Formula; Space group; Case; Theory; Remark; Result
hR3-calcium disilicide; -; ε_biax = -1.2% in the (0001) plane; DFT-PBEsol; -; lowest ω_opt(Γ) (< 0 if imaginary) 172.8 cm-1
AlGa5P5As; Cm; at 0.5 GPa; MACE-MPA-0 (machine-learned potential); -; mean atomic volume 21.1 Å3/atom
GaIn2Sb3Te9; -; two-dimensional structure; DFT-PBEsol; doubtful; ionization potential (IP) 4.76 eV
TiSnSr2O6; Fm-3m; -; SevenNet-0 (machine-learned potential); -; formation energy per atom -2.71 eV atom⁻¹